[DFT-r2SCAN] Hf2MnRh in P4/mmm: plasma frequency = 4.37 eV, rms Fermi velocity = 6.22 ×10⁵ m/s, resistivity times mean free path = 16.7 ×10⁻¹⁶ Ω m², lowest plasma frequency = 3.75 eV, highest plasma frequency = 5.39 eV, resistivity times mean free path along best axis = 11.2 ×10⁻¹⁶ Ω m²
[DFT-r2SCAN] yttrium silver silicide Y2Ag2Si3 in #63: mean interband ε2 from 800 to 2500 nm = 23
[r2SCAN+rVV10] Mn2TeS6 in #12: net moment = 0.00 μB per atom
[DFT-r2SCAN] La-Sc-Al compound LaSc3Al8 in #160: electrons per atom (filled shells, Al 3p) = 2.3, band centre from the Fermi level (filled shells, Al 3p) = -3.26 eV
[r2SCAN+rVV10 shifted to the HSE06 gap] Ga3AsTe2Se in #8: refractive index at 589 nm (at 48° from a) = 3.50, refractive index at 589 nm (along b) = 3.52, refractive index at 589 nm (at 39° from c) = 3.54
[r2SCAN+rVV10] rubidium gadolinium sulfide RbGdS2 in #166: mean Bader basin volume (Rb) = 27.3 Å³, mean Bader basin volume (Gd) = 16.9 Å³, mean Bader basin volume (S) = 33.0 Å³
[r2SCAN+rVV10] Cs2Y2SeS3 in #156: hole mass (in the ab plane) = 0.68 m_e
[r2SCAN+rVV10] sodium lithium barium chloride NaLiBa2Cl6 in #14: electron density of states mass = 5.0 m_e, effective density of conduction states at 300 K = 2.8e+20 per cm³, distance to the next conduction band = 0.00 eV, hole mass = 3.1 m_e, hole density of states mass = 3.0 m_e, effective density of valence states at 300 K = 1.3e+20 per cm³